Simulation summary

InGa3Se2S2 [P3m1, #156], uniaxially strained by +1.5% along [1-100] by MACE-MPA-0+D3(BJ) (machine-learned potential) -> lowest ω_opt(Γ) (< 0 if imaginary) 24.79 cm^-1
GeSi5 [P3m1, #156] by Tersoff (force field) -> lowest ω_opt(Γ) (< 0 if imaginary) 63.93 cm^-1
PbSe, sheet by LDA -> lowest ω_opt(Γ) (< 0 if imaginary) 37.70 cm^-1
LaWAs3 [R-3c, #167] by PET-OMat-S (machine-learned potential) -> lowest ω_opt(Γ) (< 0 if imaginary) -78.87 cm^-1
ordered Ge0.25Si0.75 [R3m, #160] by GFN1-xTB (tight binding) -> lowest ω_opt(Γ) (< 0 if imaginary) 79.13 cm^-1
W2MoSi6 [C222, #21], (001) plane strained biaxially by +3% by PBEsol -> lowest ω_opt(Γ) (< 0 if imaginary) 146.6 cm^-1
cubic SrTiO3 [Pm-3m], -1.2% uniaxial strain along [110] by PBEsol -> lowest ω_opt(Γ) (< 0 if imaginary) -90.16 cm^-1, direction-averaged optical dielectric constant 6.349, polarization-averaged long-wavelength refractive index 2.520 [expt.: unstrained SrTiO3 (Pm-3m): electronic permittivity 6.2 (from n squared), refractive index 2.41 (visible light)]
IrNiGeSi [Pmn21, #31] by PET-OMat-S (machine-learned potential) -> lowest ω_opt(Γ) (< 0 if imaginary) 83.03 cm^-1
TiSnSi2O8 [Immm, #71] by SevenNet-0 (machine-learned potential) -> lowest ω_opt(Γ) (< 0 if imaginary) 110.9 cm^-1
zinc-blende indium(III) arsenide, (110) plane strained biaxially by +1.5% by GFN1-xTB (tight binding) -> lowest ω_opt(Γ) (< 0 if imaginary) 220.5 cm^-1
Sr3Te2O9 [R-3c] by PET-MAD-S 1.6 (machine-learned potential) -> lowest ω_opt(Γ) (< 0 if imaginary) -96.08 cm^-1
W4Ag3 [Fmm2, #42] by EAM (force field) -> lowest ω_opt(Γ) (< 0 if imaginary) 11.45 cm^-1
antifluorite lithium telluride by PBE -> lowest ω_opt(Γ) (< 0 if imaginary) 244.4 cm^-1, direction-averaged optical dielectric constant 5.023, polarization-averaged long-wavelength refractive index 2.241, signed birefringence (n_ε − n_ω) 0.000
cubic perovskite BaMoO3 [Pm-3m], at 4 GPa by PBE -> lowest ω_opt(Γ) (< 0 if imaginary) 143.6 cm^-1
InAlPSb [Pmm2, #25], uniaxially strained by -3% along [001] by PBEsol -> lowest ω_opt(Γ) (< 0 if imaginary) 60.33 cm^-1
Sc2Ga2AlN5 [C2/m, #12] by MACE-MPA-0+D3(BJ) (machine-learned potential) -> lowest ω_opt(Γ) (< 0 if imaginary) 32.64 cm^-1